Simulation summary

The V_Y defect in YNbO4 in C2/m was studied in HSE (remark: further charges may be stable; By its imaginary polar vibration the perfect crystal would distort at 0 K, and these numbers are for the undistorted form), where its (+3/+2) level relative to the valence band maximum equals 0.29 eV, its (+3/+2) level's depth below the conduction band minimum equals 4.58 eV, its (+2/+1) level relative to the valence band maximum equals 1.37 eV, its (+2/+1) level's depth below the conduction band minimum equals 3.50 eV, its (+1/-3) level relative to the valence band maximum equals 1.78 eV and its (+1/-3) level's depth below the conduction band minimum equals 3.09 eV.
The K_Ba defect in Ba3HfF10 in Cmcm (4c site (0, 0.11, 0.25), most favorable growth conditions for this defect) was studied in r2SCAN with HSE06 band edges (remark: further charges may be stable), where its formation energy (charge 0, Fermi level at VBM) equals 0.26 eV and its formation energy (charge -1, Fermi level at VBM) equals 2.83 eV.
The V_C defect in SiC in P3m1 (Wyckoff 1c, x = 2/3, y = 1/3, z = 0.95) was studied in r2SCAN with HSE06 band edges, where its (+2/+1) level relative to the valence band maximum equals 1.62 eV, its (+2/+1) level's depth below the conduction band minimum equals 1.01 eV, its (+1/0) level relative to the valence band maximum equals 1.88 eV and its (+1/0) level's depth below the conduction band minimum equals 0.75 eV.
Within r²SCAN, Al on Ti's site next to Nb on Ti's site in rutile TiO2 in P42/mnm (remark: sensitive to the host's soft mode) is found to have a complex binding energy (energy cost of separating the pair) for Al_Ti′ + Nb_Ti^{•} → (Al_Ti-Nb_Ti)^{×} of 0.02 eV.